Computed values

Task: estimate the HISS result for substitutional bismuth on the indium site (BiIn) in InPd₃ (space group Pm3̄m, #221) (sublattice concentration 1/8).
Answer: density of states within about 0.4 eV of the Fermi level 0.386 states/eV per atom